DFT results

compound  method  remark  highest occupied level relative to the bulk valence band maximum [eV]  lowest empty level relative to the bulk conduction band minimum [eV]
Σ67 (337)[1-10] symmetric tilt grain boundary in rock-salt MgO  r2SCAN  from thin grains and few k-points, so it can be tenths of an eV off; the two grains' band edges are offset, which narrows the gap  0.21  -1.40